Computed values

At the r²SCAN level, the (100) surface plane of BaNb8O14 in Pbam shows a surface energy of 1.39 J m⁻².
According to r2SCAN+rVV10, the (14-50) surface plane of TlSbF6 in R-3 has a surface energy of 0.24 J m⁻².
At the r²SCAN level, the (100) surface plane of Li2SrGeTe4 in I-42m shows a surface energy of 0.30 J m⁻².
At the r²SCAN level, the (010) surface plane of Dy2Co5B4 in Fmmm shows a surface energy of 2.18 J m⁻².
At the r²SCAN level, the (110) surface plane of RuIr3 in I4/mmm shows a surface energy of 3.18 J m⁻².
According to r2SCAN+rVV10, the (110) surface of Sr4Bi2O in I4mm has a surface energy of 0.74 J m⁻².
According to r²SCAN, the (001) surface of NdGaO3 in Pnma has a surface energy of 1.51 J m⁻².
At the r²SCAN level, the (101) surface plane of MnAu2GeS4 in I-4 (remark: perhaps lowered by a distortion) shows a surface energy of 0.16 J m⁻².